With SevenNet-l3i5+D3(BJ) (machine-learned potential), we obtain for an atomically thin sheet of monoclinic SnPt2O6 in C2/m (number of layers: 1) a heat of formation of -0.72 eV per atom.
Calculations on orthorhombic ZrRuGe in Pnma with PET-OMat-S (machine-learned potential) yield a heat of formation of -0.73 eV per atom.
Calculations on orthorhombic HfTiSi in Pnma with PBEsol yield a heat of formation of -0.76 eV per atom.
Calculations on an atomically thin sheet of monoclinic TaMo2S6 in Cm (number of layers: 1) with r²SCAN+D3(BJ) yield a heat of formation of -1.04 eV per atom.
With r²SCAN, we obtain for monoclinic Mg2Hg3Zn2Te7 in Cm a heat of formation of -0.53 eV per atom.
With WC, we obtain for trigonal PtAuGa2 in P-3m1 (remark: doubtful: it includes the strain energy of another functional's geometry) a heat of formation of -0.37 eV per atom.
With optB86b-vdW, we obtain for trigonal Sb4TeSe3Br4 in P3m1 a heat of formation of -0.55 eV per atom.
With r²SCAN, we obtain for Au4In5Sn3 in I-42m a heat of formation of -0.23 eV per atom.
Calculations on tetragonal MnAuAg in I4mm with PBEsol yield a heat of formation of 0.06 eV per atom.
Calculations on orthorhombic SrMgGa in Pnma with LAK (remark: doubtful: it includes the strain energy of another functional's geometry) yield a heat of formation of -0.32 eV per atom.
With PBEsol, we obtain for orthorhombic Re3Fe3AlGa in Fmmm a heat of formation of 0.07 eV per atom.
With r²SCAN, we obtain for Cr2Co2Ni3Pt in Fmmm (remark: doubtful) a heat of formation of 0.05 eV per atom.